DFT results

Calculations on Zn3P2O8 (space group #2) with PBEsol yield an electron effective mass of 0.42 mₑ.

With rVV10, we obtain for C3H5N9 (space group #2) an electron effective mass of 2.43 mₑ.

Calculations on La2CoAlO6 (space group #148) with PBEsol yield an electron effective mass of 1.47 mₑ.

Calculations on C5H8NO3PS (space group #14) (at p = 3 GPa) with LDA (remark: doubtful) yield an electron effective mass of 6.22 mₑ.

With r²SCAN+D3(BJ), we obtain for C10H4I2N4S4 (space group #14) (remark: doubtful: it relaxed to a cell whose proportions differ from the given one's by over 8%) an electron effective mass of 1.36 mₑ.

Calculations on SbAs3S4Te2 (space group #8) with PBEsol (remark: doubtful) yield an electron effective mass of 0.74 mₑ.

With optB88-vdW, we obtain for C7H6FN3O4S2 (space group P1) (remark: doubtful) an electron effective mass of 7.24 mₑ.

Calculations on LiH4PCO3 (space group #14) (+2.4% strain along the [010] axis, no transverse cell relaxation) with HSE06+D3(BJ) yield an electron effective mass of 0.63 mₑ.

With rVV10, we obtain for XeC2O4F2 (space group #12) (biaxial ε_∥ = -3%, (100) plane) an electron effective mass of 2.42 mₑ.

Calculations on K3GaP2 (space group C2/c) with PBEsol yield an electron effective mass of 0.32 mₑ.

Calculations on HgTl2PbBr4 (space group #12) (biaxially strained by -1.5% in the (100) plane, cell otherwise fixed) with MVS yield an electron effective mass of 0.33 mₑ.

With r²SCAN+D3(BJ), we obtain for C8H9NSe (space group #2) (biaxial ε_∥ = +0.75%, (001) plane) an electron effective mass of 1.42 mₑ.

With WC, we obtain for wurtzite aluminum nitride (sheared by +1.12% between the [11-20] and [1-100] axes) an electron effective mass of 0.30 mₑ.

With PBEsol+D3(BJ), we obtain for C14H8S2 (space group #14) (using the C14H8Se2 cell parameters) (remark: doubtful) an electron effective mass of 2.66 mₑ.

Calculations on Sr4Zr3O10 (space group I4/mmm) (+3% uniaxial strain along [100]) with TM yield an electron effective mass of 0.54 mₑ.

With r2SCAN, we obtain for Rb3AlF6 (space group #139) (using the Cs3AlF6 cell parameters) an electron effective mass of 0.54 mₑ.

Calculations on CdTa2O6 (cadmium metatantalate) (space group #12) with PBEsol yield an electron effective mass of 0.89 mₑ.

With r2SCAN, we obtain for Li4CuBr5 (space group #160) (+2% strain along the [11-20] axis, no transverse cell relaxation) an electron effective mass of 0.38 mₑ.

Calculations on AgSbF4 (space group #123) with LAK yield an electron effective mass of 0.50 mₑ.

With LDA, we obtain for calcite-type indium borate (space group #167) (+2% strain along the [1-100] axis, no transverse cell relaxation) an electron effective mass of 0.45 mₑ.

With mBEEF, we obtain for Cs2SrSnGeTe4 (space group #8) (using the Cs2SrSnGeSe4 cell parameters) an electron effective mass of 0.33 mₑ.

Calculations on AgHgSI (space group #51) (biaxially strained by +2.4% in the (001) plane, cell otherwise fixed) with WC yield an electron effective mass of 0.24 mₑ.

With HSE06+D3(BJ), we obtain for C12H12S4 (space group #14) (at p = 4 GPa) (remark: doubtful: the cell isn't fully relaxed) an electron effective mass of 5.56 mₑ.

With v2-sregTM, we obtain for NaO2Cl (space group #15) an electron effective mass of 1.03 mₑ.

With MVS, we obtain for Mg2SnSe4 (space group Cmc21) an electron effective mass of 0.41 mₑ.

With AM05, we obtain for tetragonal strontium stannate (space group #140) (-3.6% axial strain in the [110] direction) an electron effective mass of 0.30 mₑ.

With r2SCAN, we obtain for ZnCd4Se2Te3 (space group #8) (using the ZnHg4Se2Te3 cell parameters) an electron effective mass of 0.09 mₑ.

Calculations on Ba3SnHf2O9 (space group #123) (at p = 1.5 GPa) with PBEsol yield an electron effective mass of 0.44 mₑ.

Calculations on C5N4 (space group #161) (sheared by +2.25% between the [1-100] and [11-20] axes) with rev-vdW-DF2 (remark: doubtful) yield an electron effective mass of 2.24 mₑ.

With PBEsol+U, we obtain for RbCuF6 (space group #148) (remark: doubtful) an electron effective mass of 4.54 mₑ.

Calculations on ordered Ge0.5Sn2.5N4 (space group #216) with PBEsol yield an electron effective mass of 0.10 mₑ.

Calculations on GeAsS3 (space group #12) (using the SiAsS3 cell parameters) with r²SCAN+rVV10 yield an electron effective mass of 0.51 mₑ.